Computed values

formula  symmetry  theory  result
ScBr₂Cl  C2/m  r²SCAN+rVV10  formation energy -2.10 eV/atom
beta-USi₂  P6/mmm  r2SCAN meta-GGA  net magnetic moment 0.00 μB/atom